Simulation summary

## InGaCdO4 (space group Imma), on the lattice of InGaZnO4
HSE06 results
calculated direct gap E_g,dir: 3.195 eV

## BCT-zinc monoxide, uniaxial strain ε = +0.8% along [001]
PBEsol results
calculated direct gap E_g,dir: 0.752 eV
measured: unstrained ZnO (P63mc): band gap 3.35 eV (300 K)

## Br2PtTe (space group #11), fixed PtTeCl2 cell
r2SCAN+rVV10 results
calculated direct gap E_g,dir: 1.495 eV

## CsCdAs (space group C2/m), on the lattice of CsZnAs
HSE06 results
calculated direct gap E_g,dir: 0.915 eV

## lead zinc telluride (PbZn4Te5) (space group #44)
optB86b-vdW+U results
calculated direct gap E_g,dir: 1.603 eV

## calcium silver indium selenide (Ca2AgInSe4) (space group #121)
HSE06 results
calculated direct gap E_g,dir: 2.381 eV

## CdMg3S2Te2 (space group #6), -0.75% (001) biaxial strain
HISS results
calculated direct gap E_g,dir: 2.191 eV

## indium aluminum phosphide (In5AlP6) (space group #156)
HSE06 results
calculated direct gap E_g,dir: 1.735 eV
reciprocal of the direction-averaged inverse hole effective mass: 0.263 m_e